Computed values

bare C54-phase TiSi2(001), C atom (bonded to H and 2 C; one of 2 alike) of intact adsorbed MgCp2, coverage 0.64 per nm² by r2SCAN ΔSCF on r2SCAN+rVV10 geometries (remark: its lab check passed, but had no case like this; the thin slab distorts; the surface is metastable, as it has a lower form; partly dissociated, with a bond stretched by over 18%) → C 1s core-level binding energy (CLBE, Fermi-level reference, aligned to one measured peak) 284.30 eV
bare β-Si3N4(0001), C atom (bonded to 3 H and N; 1.9 Å above the adsorbate-free surface's top heavy atom) of intact adsorbed SiMe3(NMe2), coverage 0.67 per nm² by r2SCAN ΔSCF on r2SCAN+rVV10 geometries (remark: its lab check passed, but had no case like this; the surface is metastable, as it has a lower form; at best metastable, as a reacted form is lower) → C 1s core-level binding energy (CLBE, from the surface's pre-adsorption vacuum level, aligned to one measured peak) 290.97 eV
low-cristobalite SiO2 (101) facet terminated by single silanols at 4.9/nm², C atom (in C6H17N3Sn; bonded to 2 H and N) of the adsorbed product of the step O-Sn(NMe2)3* + H → O-Sn(NMe2)2(NMeCH2)* + H2 (earlier: Sn(NMe2)4 binds at O-H and loses NMe2 as HNMe2), coverage 0.61 per nm² by r2SCAN ΔSCF on r2SCAN+rVV10 geometries (remark: its lab check passed, but had no case like this; the product may have lower forms; about the mean of a spin-split line) → C 1s core-level binding energy (CLBE, from the surface's pre-adsorption vacuum level, aligned to one measured peak) 290.43 eV
bare W(110), C atom (in C4H10AlO; bonded to H, O and 2 C) of reacted AlMe2(OiPr) (split into C4H10AlO (on W) and CH3 (on W)), coverage 0.88 per nm² by PBEsol ΔSCF on r2SCAN+rVV10 geometries (remark: its lab check passed, but had no case like this; other products may be lower) → C 1s core-level binding energy (CLBE, Fermi-level reference, aligned to one measured peak) 286.59 eV
bare Co(0001), C atom (in C2H5S; bonded to 3 H and C) of reacted EtSH (split into C2H5S (on Co) and H (on Co)), coverage 1.19 per nm² by PBEsol ΔSCF on r2SCAN+rVV10 geometries (remark: its lab check passed, but had no case like this; other products may be lower; the hole is probably overscreened in this small cell) → C 1s core-level binding energy (CLBE, Fermi-level reference, aligned to one measured peak) 284.76 eV
gaseous trimethyl(methylcyclopentadienyl)platinum (Pt(MeCp)Me3), C atom (bonded to H, 2 C and Pt; C-C 1.43 Å, C-Pt 2.33 Å; one of 2 alike), isolated molecule by RPBE ΔSCF on r2SCAN+rVV10 geometries (remark: its lab check passed, but lacked some of these elements) → vacuum-referenced C 1s core-level binding energy calibrated against one experimental peak 289.91 eV, C 1s binding energy shift relative to C bonded to 4 H in gas-phase CH4 -0.93 eV
hydroxylated (-111) surface of monoclinic HfO2 with 2.3 terminal and 2.3 bridging OH groups per nm², C atom (bonded to 3 H and N; one of 8 alike) of intact adsorbed Hf(NMe2)4, coverage 0.76 per nm² by PBEsol ΔSCF on r2SCAN+rVV10 geometries (remark: its lab check passed, but had no case like this; at best metastable, as a reacted form is lower) → C 1s core-level binding energy (CLBE, from the surface's pre-adsorption vacuum level, aligned to one measured peak) 290.20 eV
pristine RuAl (110) facet, C atom (bonded to F and 2 C, and to Ru of the surface; one of 2 alike) of intact adsorbed hexafluorobutadiene, coverage 1.00 per nm² by RPBE ΔSCF on r2SCAN+rVV10 geometries (remark: its lab check passed, but had no case like this; at best metastable, as a reacted form is lower) → C 1s core-level binding energy (CLBE, Fermi-level reference, aligned to one measured peak) 285.97 eV
bare (0001)-oriented ruthenium surface, C atom (bonded to O and W, and to 3 Ru of the surface; one of 2 alike) of intact adsorbed W(CO)6, coverage 0.99 per nm² by RPBE ΔSCF on r2SCAN+rVV10 geometries (remark: its lab check passed, but had no case like this; at best metastable, as a reacted form is lower) → C 1s core-level binding energy (CLBE, Fermi-level reference, aligned to one measured peak) 285.07 eV
bare (111)-oriented rhodium surface, C atom (bonded to H, 2 C and Ru, and to Rh of the surface) of intact adsorbed Ru(EtCp)2, coverage 1.01 per nm² by r2SCAN ΔSCF on r2SCAN+rVV10 geometries (remark: its lab check passed, but had no case like this; partly dissociated, with a bond stretched by over 18%) → C 1s core-level binding energy (CLBE, Fermi-level reference, aligned to one measured peak) 284.43 eV
O-covered Mo(110) (0.50 ML, threefold sites, 2×1), C atom (in C2H5; bonded to 2 H and C, and to 2 Mo of the surface) of reacted AlEt3 (split into C4H10Al (on O) and C2H5 (on Mo)), coverage 0.89 per nm² by r2SCAN ΔSCF on r2SCAN+rVV10 geometries (remark: its lab check passed, but had no case like this; other products may be lower) → C 1s core-level binding energy (CLBE, Fermi-level reference, aligned to one measured peak) 283.54 eV
Si(100)-(2×1) with two Cl atoms per dimer, one at each end, C atom (in C4H10Ga; bonded to 2 H, C and Ga; one of 2 alike) of reacted GaEt3 (split into C4H10ClGa (with Cl from the slab, with no bond to the surface) and C2H5 (on Si)), coverage 0.85 per nm² by HSE06 ΔSCF on r2SCAN+rVV10 geometries (remark: its lab check passed, but had no case like this; other products may be lower) → C 1s core-level binding energy (CLBE, from the surface's pre-adsorption vacuum level, aligned to one measured peak) 288.88 eV
bare TiN(100), C atom (bonded to 3 H and C) of intact adsorbed EtI, coverage 0.86 per nm² by PBEsol ΔSCF on r2SCAN+rVV10 geometries (remark: its lab check passed, but had no case like this) → C 1s core-level binding energy (CLBE, Fermi-level reference, aligned to one measured peak) 286.11 eV
bare NiAl(110), C atom (bonded to O and Co; one of 2 alike) of intact adsorbed Co(CO)3(NO), coverage 1.08 per nm² by RPBE ΔSCF on r2SCAN+rVV10 geometries (remark: its lab check passed, but had no case like this) → C 1s core-level binding energy (CLBE, Fermi-level reference, aligned to one measured peak) 286.18 eV
hydroxylated α-Al2O3(0001), with 15.3 bridging OH per nm², C atom (in C6H15O3Si; bonded to 2 H, O and C; one of 3 alike) of the adsorbed product of the step O-H* + Si(OEt)4 → O-Si(OEt)3* + EtOH, coverage 0.73 per nm² by PBEsol ΔSCF on r2SCAN+rVV10 geometries (remark: its lab check passed, but had no case like this; the product may have lower forms) → C 1s core-level binding energy (CLBE, from the surface's pre-adsorption vacuum level, aligned to one measured peak) 291.27 eV
pristine AlN (10-10) facet, C atom (in C3H7O; bonded to H, O and 2 C) of reacted iPrOH (split into C3H7O (on Al) and H (on N)), coverage 1.08 per nm² by PBEsol ΔSCF on r2SCAN+rVV10 geometries (remark: its lab check passed, but had no case like this; other products may be lower) → C 1s core-level binding energy (CLBE, from the surface's pre-adsorption vacuum level, aligned to one measured peak) 290.94 eV
gaseous methoxo(methyl)bis(methylcyclopentadienyl)zirconium (Zr(MeCp)2Me(OMe)), C atom (bonded to 3 H and C; one of 2 alike), isolated molecule by HSE06 ΔSCF on r2SCAN+rVV10 geometries (remark: its lab check passed, but lacked some of these elements) → vacuum-referenced C 1s core-level binding energy calibrated against one experimental peak 290.47 eV, C 1s binding energy shift relative to C bonded to 4 H in gas-phase CH4 -0.38 eV
Ge(100)-(2×1) with two H atoms per dimer, one at each end, C atom (in C9H24HfN3; bonded to 2 H, N and C; one of 3 alike) of the adsorbed product of the step Ge-H* + Hf(NEtMe)4 → Ge-Hf(NEtMe)3* + HNEtMe, coverage 0.78 per nm² by PBEsol ΔSCF on r2SCAN+rVV10 geometries (remark: its lab check passed, but had no case like this; the product may have lower forms) → C 1s core-level binding energy (CLBE, from the surface's pre-adsorption vacuum level, aligned to one measured peak) 290.61 eV
amorphous InGaZnO4 with 6.9 OH groups/nm², C atom (in a molecule with no bond to the surface; bonded to 3 H and Si; one of 3 alike) of intact adsorbed SiMe3(NMe2), coverage 0.86 per nm² by PBEsol ΔSCF on r2SCAN+rVV10 geometries (remark: its lab check passed, but had no case like this; one small patch, and a learned potential made the glass; the surface is metastable, as it has a lower form) → C 1s core-level binding energy (CLBE, from the surface's pre-adsorption vacuum level, aligned to one measured peak) 288.46 eV
bare CoSi2(111), ending in a Si-Co-Si trilayer, C atom (in C4CoO4; bonded to O and Co, and to Co and Si of the surface) of reacted Co2(CO)8 (split into 2 × C4CoO4 (on Co and Si)), coverage 0.91 per nm² by PBEsol ΔSCF on r2SCAN+rVV10 geometries (remark: its lab check passed, but had no case like this; other products may be lower) → C 1s core-level binding energy (CLBE, Fermi-level reference, aligned to one measured peak) 285.63 eV
hydroxylated monoclinic ZrO2(-111) surface (4.5 bridging OH/nm²), C atom (in C9H24HfN3; bonded to 3 H and N; one of 3 alike) of the adsorbed product of the step O-H* + Hf(NEtMe)4 → O-Hf(NEtMe)3* + HNEtMe, coverage 0.75 per nm² by PBEsol ΔSCF on r2SCAN+rVV10 geometries (remark: its lab check passed, but had no case like this; the product may have lower forms) → C 1s core-level binding energy (CLBE, from the surface's pre-adsorption vacuum level, aligned to one measured peak) 290.26 eV
bare wurtzite ZnO(10-10), C atom (in C6H18HfN3; bonded to 3 H and N; one of 6 alike) of the adsorbed product of the step Hf(NMe2)4 → Hf(NMe2)3* + NMe2*, coverage 0.75 per nm² by r2SCAN ΔSCF on r2SCAN+rVV10 geometries (remark: its lab check passed, but had no case like this; the product may have lower forms) → C 1s core-level binding energy (CLBE, from the surface's pre-adsorption vacuum level, aligned to one measured peak) 290.80 eV
gaseous 1-dimethylamino-2-propanol (Hdmap), C atom (bonded to 2 H, N and C), isolated molecule by HSE06 ΔSCF on r2SCAN+rVV10 geometries → vacuum-referenced C 1s core-level binding energy calibrated against one experimental peak 291.27 eV, C 1s binding energy shift relative to C bonded to 4 H in gas-phase CH4 0.43 eV
clean, distorted cubic TaN(100) surface, C atom (in CH3In; bonded to 3 H and In) of reacted InMe3 (split into CH3In (on Ta) and 2 × CH3 (on Ta)), coverage 0.65 per nm² by RPBE ΔSCF on r2SCAN+rVV10 geometries (remark: its lab check passed, but had no case like this; the thin slab distorts; the surface is metastable, as it has a lower form; the slab is probably too thin, so it may be 0.4 eV off; other products may be lower; the hole is probably overscreened in this small cell; a charge-transfer final state, so the main line may lie higher) → C 1s core-level binding energy (CLBE, Fermi-level reference, aligned to one measured peak) 284.52 eV
gaseous (hexafluoroacetylacetonato)(vinyltrimethylsilane)copper (Cu(hfac)(vtms)), C atom (bonded to O and 2 C; one of 2 alike), isolated molecule by RPBE ΔSCF on r2SCAN+rVV10 geometries (remark: its lab check passed, but lacked some of these elements) → vacuum-referenced C 1s core-level binding energy calibrated against one experimental peak 292.94 eV, C 1s binding energy shift relative to C bonded to 4 H in gas-phase CH4 2.10 eV
gaseous diethoxy(methyl)silane (SiHMe(OEt)2), C atom (bonded to 3 H and C; one of 2 alike), isolated molecule by PBEsol ΔSCF on r2SCAN+rVV10 geometries → vacuum-referenced C 1s core-level binding energy calibrated against one experimental peak 290.64 eV, C 1s binding energy shift relative to C bonded to 4 H in gas-phase CH4 -0.20 eV
bare (111)-oriented iridium surface, C atom (bonded to 2 O and C, and to Ir of the surface) of intact adsorbed CF3COOH, coverage 0.98 per nm² by r2SCAN ΔSCF on r2SCAN+rVV10 geometries (remark: its lab check passed, but had no case like this) → C 1s core-level binding energy (CLBE, Fermi-level reference, aligned to one measured peak) 286.43 eV
gaseous dimethylsilane (SiH2Me2), C atom (bonded to 3 H and Si; one of 2 alike), isolated molecule by PBEsol ΔSCF on r2SCAN+rVV10 geometries → vacuum-referenced C 1s core-level binding energy calibrated against one experimental peak 290.21 eV, C 1s binding energy shift relative to C bonded to 4 H in gas-phase CH4 -0.63 eV